First-principles data

r2SCAN+rVV10 shifted to the HSE06 gap gives Cd5PoS4 (I-4m2) a n(0) of 2.60, an electronic contribution to the dielectric constant of 6.76, a n at 589 nm of 2.67, a zero-frequency electronic birefringence Δn(0) of 0.105, a refractive-index anisotropy at 589 nm of 0.086 and a direct absorption edge (α = 1 μm⁻¹) of 0.78 eV. r2SCAN+rVV10 gives Zn2MnTe3 (zinc manganese telluride) (P3m1) a CBM effective mass of 1.30 m_e. r2SCAN+rVV10 predicts that Ba2CuZn (P63/mmc) has a theoretical band-gap energy of 0.00 eV. r2SCAN+U gives Na4Cr3VO8 (sodium chromium vanadium oxide) (R-3m) a CBM effective mass of 9.80 m_e. r2SCAN+U+rVV10 gives CuPt3O8 (copper platinum oxide) (R-3m) a minimum platinum–oxygen bond distance d_min of 1.99 Å and a minimum copper–oxygen bond distance d_min of 2.03 Å. r2SCAN+rVV10 predicts that C12H17NOZn (P-1) has a mean atoms-in-molecules (AIM) charge on N of -1.28 e, a mean atoms-in-molecules (AIM) charge on H of 0.01 e, a mean atoms-in-molecules (AIM) charge on Zn of 1.07 e, a mean atoms-in-molecules (AIM) charge on C of 0.10 e and a mean atoms-in-molecules (AIM) charge on O of -1.25 e. r2SCAN predicts that A15 V3Ni has a ΔEf of -0.17 eV per atom. r2SCAN predicts that Ni2Ga intermetallic (P-3m1) has a volume per atom of 11.4 Å3/atom.